Compound & Space group & Theory & Result \\
\hline
MgFeO(PO4) & Cc & r²SCAN+U & mean atomic volume 11 Å³ per atom \\
Ir3PtCu2B3 & Amm2 & DFT-r2SCAN & average interband dielectric loss factor ε″ over the 800–2500 nm band 27 \\
tetragonal CrPt6Zn intermetallic & P4/mmm & DFT-r2SCAN & N(EF) with SOC 1.16 per eV per atom; SOC-corrected cohesive energy 4.82 eV/atom \\
cubic La4MgFe intermetallic & F-43m & DFT-r2SCAN & calculated band gap 0.0 eV \\
triclinic C12H16Cl2N2Si & P-1 & r²SCAN+rVV10 & principal component of the electric field gradient at the nitrogen site -4.85 ×10²¹ V/m²; (Vxx − Vyy)/Vzz at the N site 0.05; size of the N NMR quadrupolar coupling CQ 2.39 MHz; highest nuclear quadrupole resonance frequency of nitrogen 1.82 MHz; principal component of the electric field gradient at the silicon site -12.4 ×10²¹ V/m²; (Vxx − Vyy)/Vzz at the Si site 0.23 \\
orthorhombic barium calcium tin antimonide (BaCaSnSb2) & Cmc2_1 & DFT-HSE06 & calculated band gap 0.3 eV \\
monoclinic La2O2(SeO3) & Pc & r²SCAN with spin–orbit coupling & VB spin splitting 3 meV; conduction-band spin splitting Δc 2 meV \\
GdNi2GeSi & I4mm & DFT-r2SCAN & resistivity–mean free path product along the worst axis 11.9 ×10⁻¹⁶ Ω m² \\